Crystal & Space group & Case & Functional & Average volume per atom [Å^3/atom] \\
\hline
chalcopyrite ZnSiAs$_{2}$ & I$\bar{4}$2d & pressurized to 1.5 GPa & DFT (r2SCAN) & 21.1 \\